Simulation summary

Calculations on a Mo_In center in bixbyite In2O3 (In site surrounded by 6 O atoms averaging 2.19 Å away, m_tot(q = +3) = 0 μB, m_tot(q = +2) = 1 μB) with r2SCAN (remark: the host also self-traps holes; from an extrapolated curve; such barriers missed their lab check, and real ones can be far lower) yield a Marcus capture barrier (hole capture at charge +2) of 0.04 eV.
Calculations on an Os_Si center in β-Si3N4 (overall spin moment 1 μB when the defect charge is +1, 0 μB when it is 0) with HSE06 (remark: such barriers missed their lab check, and real ones can be far lower) yield a Marcus capture barrier (hole capture at charge 0) of 0.26 eV.
Calculations on the Fe_i–Zn_Si pair in Si (overall spin moment 4 μB when the defect charge is 0, 3 μB when it is -1) with HSE06 (remark: the carrier changes its orbital on the way; such barriers missed their lab check, and real ones can be far lower) yield a Marcus capture barrier (electron capture at charge 0) of 0.22 eV and a Marcus capture barrier (hole capture at charge -1) of 1.35 eV.
With HSE06, we obtain for a Ta_i center in 4H-SiC (P63mc) (overall spin moment 1 μB when the defect charge is +2, 0 μB when it is +1) (remark: other motions may carry the capture; such barriers missed their lab check, and real ones can be far lower) a Marcus capture barrier (electron capture at charge +2) of 1.00 eV.